CuHg2BS4 (space group I-4), temperature: 300, mass of: B, mass: 114.8 / Boltzmann equation in the hybrid HSE06, with B's mass set to 114.8 / share of the lattice thermal conductivity that is tunnelling between modes at 300 K by the Boltzmann equation in HSE06, with one element's mass changed: 9.96 % / share of the heat-carrying phonons' scattering that is by four-phonon collisions at 300 K by the Boltzmann equation in HSE06, with one element's mass changed: 25.4 % / free path beyond which half of the heat is carried at 300 K by the Boltzmann equation in HSE06, with one element's mass changed: 44.9 nm / lattice thermal conductivity along a at 300 K by the Boltzmann equation in HSE06, with one element's mass changed: 1.27 W/(m K) / lattice thermal conductivity along b at 300 K by the Boltzmann equation in HSE06, with one element's mass changed: 1.27 W/(m K) / lattice thermal conductivity along c at 300 K by the Boltzmann equation in HSE06, with one element's mass changed: 1.02 W/(m K)
Zn2SnSiP4 (space group I-4, no. 82), temperature: 300, mass of: Si, mass: 72.6 / Boltzmann equation in the hybrid HSE06, with Si's mass set to 72.6 / share of the lattice thermal conductivity that is tunnelling between modes at 300 K by the Boltzmann equation in HSE06, with one element's mass changed: 0.26 % / share of the heat-carrying phonons' scattering that is by four-phonon collisions at 300 K by the Boltzmann equation in HSE06, with one element's mass changed: 8.5 % / free path beyond which half of the heat is carried at 300 K by the Boltzmann equation in HSE06, with one element's mass changed: 481.4 nm / lattice thermal conductivity along a at 300 K by the Boltzmann equation in HSE06, with one element's mass changed: 33.02 W/(m K) / lattice thermal conductivity along b at 300 K by the Boltzmann equation in HSE06, with one element's mass changed: 33.02 W/(m K) / lattice thermal conductivity along c at 300 K by the Boltzmann equation in HSE06, with one element's mass changed: 31.68 W/(m K)
Mg2InSbN4 (space group Pmn21, no. 31), temperature: 300, mass of: Sb, mass: 74.9 / Boltzmann equation in the hybrid HSE06, with Sb's mass set to 74.9 / share of the lattice thermal conductivity that is tunnelling between modes at 300 K by the Boltzmann equation in HSE06, with one element's mass changed: 0.32 % / share of the heat-carrying phonons' scattering that is by four-phonon collisions at 300 K by the Boltzmann equation in HSE06, with one element's mass changed: 2.8 % / free path beyond which half of the heat is carried at 300 K by the Boltzmann equation in HSE06, with one element's mass changed: 346.9 nm / lattice thermal conductivity along a at 300 K by the Boltzmann equation in HSE06, with one element's mass changed: 50.65 W/(m K) / lattice thermal conductivity along b at 300 K by the Boltzmann equation in HSE06, with one element's mass changed: 37.09 W/(m K) / lattice thermal conductivity along c at 300 K by the Boltzmann equation in HSE06, with one element's mass changed: 46.05 W/(m K)
alpha-rhodium sesquioxide, temperature: 300, mass of: Rh, mass: 27.0 / Boltzmann equation in the hybrid HSE06, with Rh's mass set to 27 / share of the lattice thermal conductivity that is tunnelling between modes at 300 K by the Boltzmann equation in HSE06, with one element's mass changed: 0.34 % / share of the heat-carrying phonons' scattering that is by four-phonon collisions at 300 K by the Boltzmann equation in HSE06, with one element's mass changed: 2.1 % / free path beyond which half of the heat is carried at 300 K by the Boltzmann equation in HSE06, with one element's mass changed: 121.4 nm / lattice thermal conductivity along a at 300 K by the Boltzmann equation in HSE06, with one element's mass changed: 106.55 W/(m K) / lattice thermal conductivity along b at 300 K by the Boltzmann equation in HSE06, with one element's mass changed: 106.55 W/(m K) / lattice thermal conductivity along c at 300 K by the Boltzmann equation in HSE06, with one element's mass changed: 132.14 W/(m K)